{"compound": "amorphous In-Ga-Zn oxide (In:Ga:Zn = 2:3:1)", "system": "In atom (bonded to 5 O and 1 H; to 6 O without the defect; 2.31 Å from the defect) at an O vacancy holding one H (charge +1; as H on metal; the missing O was bonded to 2 In and 2 Ga; nearest metals Ga at 1.9 Å, In at 2.3 Å, Ga at 2.5 Å, In at 2.8 Å and Ga at 3.6 Å)", "method": "DFT-r2SCAN", "remark": "not checked against measurements; a learned potential made the glass; without the cell's charged background, about 0.2 eV higher per unit of positive charge; with the core hole its sign may differ", "initial-state chemical shift of the In 1s binding energy from its mean in the defect-free film [eV]": 0.45, "initial-state In 1s core-level shift (CLS) from the same atom's binding energy in the pristine structure [eV]": 0.55}
{"compound": "amorphous In-Ga-Zn-O (In:Ga:Zn = 3:2:1)", "system": "In atom (bonded to 5 O; 2.56 Å from the defect) at an O vacancy (charge 0; the missing O was bonded to 2 In, 1 Ga and 1 Zn; nearest metals Ga at 1.5 Å, In at 2.1 Å, In at 2.6 Å, Zn at 2.9 Å and Zn at 3.0 Å)", "method": "DFT-r2SCAN", "remark": "not checked against measurements; a learned potential made the glass; with the core hole its sign may differ", "initial-state chemical shift of the In 1s binding energy from its mean in the defect-free film [eV]": 0.31, "initial-state In 1s core-level shift (CLS) from the same atom's binding energy in the pristine structure [eV]": 0.37}
{"compound": "non-crystalline In-Ga oxide of metal composition In:Ga = 3:1", "system": "In atom (bonded to 6 O; 2.66 Å from the defect) at an O vacancy (charge 0; the missing O was bonded to 2 In and 2 Ga; nearest metals Ga at 1.5 Å, Ga at 1.7 Å, In at 2.5 Å, In at 2.7 Å and In at 3.6 Å)", "method": "DFT-r2SCAN", "remark": "not checked against measurements; a learned potential made the glass; with the core hole its sign may differ", "initial-state chemical shift of the In 1s binding energy from its mean in the defect-free film [eV]": 0.03, "initial-state In 1s core-level shift (CLS) from the same atom's binding energy in the pristine structure [eV]": 0.11}
{"compound": "non-crystalline In-Ga oxide of metal composition In:Ga = 2:1", "system": "In atom (bonded to 6 O; 3.15 Å from the defect) at interstitial H (charge +1; as a hydroxyl; nearest metals Ga at 2.6 Å, In at 2.7 Å, In at 2.8 Å, In at 2.8 Å and Ga at 3.1 Å)", "method": "DFT-r2SCAN", "remark": "not checked against measurements; a learned potential made the glass; without the cell's charged background, about 0.2 eV higher per unit of positive charge; with the core hole its sign may differ", "initial-state chemical shift of the In 1s binding energy from its mean in the defect-free film [eV]": 0.31, "initial-state In 1s core-level shift (CLS) from the same atom's binding energy in the pristine structure [eV]": 0.11}
{"compound": "amorphous In-Ga-Zn-O (In:Ga:Zn = 3:1:1)", "system": "In atom (bonded to 4 O and 1 H; to 5 O without the defect; 1.99 Å from the defect) at an O vacancy holding one H (charge +1; as H on metal; the missing O was bonded to 2 In and 1 Ga; nearest metals Ga at 1.8 Å, In at 2.1 Å, In at 2.6 Å, In at 3.2 Å and In at 3.7 Å)", "method": "DFT-r2SCAN", "remark": "not checked against measurements; a learned potential made the glass; without the cell's charged background, about 0.2 eV higher per unit of positive charge; with the core hole its sign may differ", "initial-state chemical shift of the In 1s binding energy from its mean in the defect-free film [eV]": 0.82, "initial-state In 1s core-level shift (CLS) from the same atom's binding energy in the pristine structure [eV]": 0.51}
{"compound": "amorphous In-Ga-Zn-O (In:Ga:Zn = 2:1:2)", "system": "In atom (bonded to 5 O; to 6 O without the defect; 3.90 Å from the defect) at an O vacancy holding one H (charge -1; as H on metal; the missing O was bonded to 1 In, 1 Ga and 1 Zn; nearest metals Ga at 1.8 Å, Zn at 1.9 Å, Zn at 2.5 Å, In at 2.7 Å and Ga at 3.6 Å)", "method": "DFT-r2SCAN", "remark": "not checked against measurements; a learned potential made the glass; it may ionize in a larger cell; metals trap two of the electrons, and in HSE06 such forms are almost never as stable as charge +1; without the cell's charged background, about 0.2 eV higher per unit of positive charge; with the core hole its sign may differ", "initial-state chemical shift of the In 1s binding energy from its mean in the defect-free film [eV]": 0.45, "initial-state In 1s core-level shift (CLS) from the same atom's binding energy in the pristine structure [eV]": 0.15}
{"compound": "amorphous In-Zn oxide (In:Zn = 1:2)", "system": "In atom (bonded to 5 O; 3.12 Å from the defect) at an O vacancy holding one H (charge -1; as H on metal; the missing O was bonded to 2 In and 2 Zn; nearest metals In at 1.9 Å, Zn at 2.1 Å, Zn at 2.1 Å, In at 2.2 Å and Zn at 3.5 Å)", "method": "DFT-r2SCAN", "remark": "not checked against measurements; a learned potential made the glass; it may ionize in a larger cell; metals trap two of the electrons, and in HSE06 such forms are almost never as stable as charge +1; without the cell's charged background, about 0.2 eV higher per unit of positive charge; with the core hole its sign may differ", "initial-state chemical shift of the In 1s binding energy from its mean in the defect-free film [eV]": 0.22, "initial-state In 1s core-level shift (CLS) from the same atom's binding energy in the pristine structure [eV]": 0.07}
{"compound": "amorphous In-Ga-Zn-O (In:Ga:Zn = 10:1:1)", "system": "In atom (bonded to 6 O; 2.60 Å from the defect) at interstitial H (charge +1; as a hydroxyl; nearest metals In at 2.5 Å, In at 2.6 Å, In at 2.6 Å, In at 2.7 Å and In at 3.2 Å)", "method": "DFT-r2SCAN", "remark": "not checked against measurements; a learned potential made the glass; without the cell's charged background, about 0.2 eV higher per unit of positive charge; with the core hole its sign may differ", "initial-state chemical shift of the In 1s binding energy from its mean in the defect-free film [eV]": 0.07, "initial-state In 1s core-level shift (CLS) from the same atom's binding energy in the pristine structure [eV]": 0.02}
{"compound": "amorphous In-Ga-Zn oxide (In:Ga:Zn = 4:2:3)", "system": "In atom (bonded to 5 O and 1 H; to 5 O without the defect; 2.05 Å from the defect) at an O vacancy with one H 3.5 Å away (charge -1; as H on metal; the missing O was bonded to 3 In and 1 Zn; the metals nearest to the vacant site are In at 1.9 Å, In at 2.2 Å, In at 2.2 Å, In at 2.4 Å and Zn at 2.9 Å)", "method": "DFT-r2SCAN", "remark": "not checked against measurements; a learned potential made the glass; it may ionize in a larger cell; metals trap two of the electrons, and in HSE06 such forms are almost never as stable as charge +1; without the cell's charged background, about 0.2 eV higher per unit of positive charge; with the core hole its sign may differ", "initial-state chemical shift of the In 1s binding energy from its mean in the defect-free film [eV]": -0.77, "initial-state In 1s core-level shift (CLS) from the same atom's binding energy in the pristine structure [eV]": -0.62}
{"compound": "non-crystalline In-Zn oxide of metal composition In:Zn = 1:3", "system": "In atom (bonded to 6 O; 2.73 Å from the defect) at an O vacancy holding two H (charge +2; as one H on metal and a hydroxyl; the missing O was bonded to 1 In and 3 Zn; nearest metals In at 1.9 Å, Zn at 2.2 Å, Zn at 2.2 Å, Zn at 2.3 Å and In at 3.3 Å)", "method": "DFT-r2SCAN", "remark": "not checked against measurements; a learned potential made the glass; without the cell's charged background, about 0.2 eV higher per unit of positive charge; with the core hole its sign may differ", "initial-state chemical shift of the In 1s binding energy from its mean in the defect-free film [eV]": -0.12, "initial-state In 1s core-level shift (CLS) from the same atom's binding energy in the pristine structure [eV]": 0.58}
{"compound": "non-crystalline In-Ga oxide of metal composition In:Ga = 1:1", "system": "In atom (bonded to 5 O; 3.28 Å from the defect) at an O vacancy (charge 0; the missing O was bonded to 3 In and 1 Ga; nearest metals Ga at 1.6 Å, In at 2.1 Å, In at 2.3 Å, In at 2.6 Å and In at 3.2 Å)", "method": "DFT-r2SCAN", "remark": "not checked against measurements; a learned potential made the glass; with the core hole its sign may differ", "initial-state chemical shift of the In 1s binding energy from its mean in the defect-free film [eV]": -0.20, "initial-state In 1s core-level shift (CLS) from the same atom's binding energy in the pristine structure [eV]": -0.07}
{"compound": "amorphous In-Zn oxide (In:Zn = 5:1)", "system": "In atom (neighbours O at 2.17, 2.17, 2.17, 2.18, 2.20 and 2.23 Å; nearest metal In at 3.06 Å; 3.67 Å from the defect) at an O vacancy (charge +2; the missing O was bonded to 3 In; nearest metals In at 2.3 Å, In at 2.5 Å, In at 3.0 Å, In at 3.6 Å and In at 3.7 Å)", "method": "DFT-r2SCAN", "remark": "not checked against measurements; a learned potential made the glass; includes a lasting rearrangement of the glass; without the cell's charged background, about 0.2 eV higher per unit of positive charge; with the core hole its sign may differ", "initial-state chemical shift of the In 1s binding energy from its mean in the defect-free film [eV]": -0.13, "initial-state In 1s core-level shift (CLS) from the same atom's binding energy in the pristine structure [eV]": -0.40}
{"compound": "non-crystalline In-Zn oxide of metal composition In:Zn = 1:1", "system": "In atom (bonded to 5 O; 2.95 Å from the defect) at an O vacancy holding two H (charge +2; as one H on metal and a hydroxyl; the missing O was bonded to 2 In and 2 Zn; nearest metals Zn at 1.9 Å, In at 2.1 Å, Zn at 2.6 Å, In at 3.0 Å and In at 3.6 Å)", "method": "DFT-r2SCAN", "remark": "not checked against measurements; a learned potential made the glass; without the cell's charged background, about 0.2 eV higher per unit of positive charge; with the core hole its sign may differ", "initial-state chemical shift of the In 1s binding energy from its mean in the defect-free film [eV]": -0.46, "initial-state In 1s core-level shift (CLS) from the same atom's binding energy in the pristine structure [eV]": -0.04}
{"compound": "amorphous In-Ga-Zn-O (In:Ga:Zn = 5:1:3)", "system": "In atom (bonded to 6 O; 3.48 Å from the defect) at an O vacancy holding one H (charge +1; as H on metal; the missing O was bonded to 1 In, 1 Ga and 1 Zn; nearest metals Ga at 1.7 Å, Zn at 1.8 Å, In at 2.3 Å, Zn at 3.4 Å and In at 3.5 Å)", "method": "DFT-r2SCAN", "remark": "not checked against measurements; a learned potential made the glass; without the cell's charged background, about 0.2 eV higher per unit of positive charge; with the core hole its sign may differ", "initial-state chemical shift of the In 1s binding energy from its mean in the defect-free film [eV]": -0.24, "initial-state In 1s core-level shift (CLS) from the same atom's binding energy in the pristine structure [eV]": 0.01}
{"compound": "amorphous In-Ga-Zn-O (In:Ga:Zn = 1:1:2)", "system": "In atom (bonded to 6 O; 3.74 Å from the defect) at interstitial H (charge -1; as H on metal; nearest metals Zn at 1.6 Å, In at 1.9 Å, Ga at 2.5 Å, Ga at 3.0 Å and Ga at 3.4 Å)", "method": "DFT-r2SCAN", "remark": "not checked against measurements; a learned potential made the glass; usually not the lowest form at this charge; includes a lasting rearrangement of the glass; without the cell's charged background, about 0.2 eV higher per unit of positive charge; with the core hole its sign may differ", "initial-state chemical shift of the In 1s binding energy from its mean in the defect-free film [eV]": 0.09, "initial-state In 1s core-level shift (CLS) from the same atom's binding energy in the pristine structure [eV]": 0.11}
{"compound": "amorphous In-Ga-Zn-O (In:Ga:Zn = 1:3:2)", "system": "In atom (bonded to 6 O; 2.78 Å from the defect) at an O vacancy (charge +2; the missing O was bonded to 1 In, 2 Ga and 1 Zn; nearest metals In at 2.1 Å, Zn at 2.3 Å, Ga at 2.4 Å, Ga at 2.4 Å and In at 2.8 Å)", "method": "DFT-r2SCAN", "remark": "not checked against measurements; a learned potential made the glass; without the cell's charged background, about 0.2 eV higher per unit of positive charge; with the core hole its sign may differ", "initial-state chemical shift of the In 1s binding energy from its mean in the defect-free film [eV]": 0.12, "initial-state In 1s core-level shift (CLS) from the same atom's binding energy in the pristine structure [eV]": 0.08}